[PBE+D3(BJ)] Bi2Te3 in R-3m: lattice constant a = 4.386 Å, lattice constant c = 30.27 Å, density = 7.909 g/cm³, mean distance to the nearest neighbour = 3.104 Å, mean spacing of the layers = 10.09 Å [observed: a = 4.38, c = 30.6 Å (tellurobismuthite, natural mineral, trace Se, X-ray powder diffraction), density 7.815 g/cm³ (tellurobismuthite)]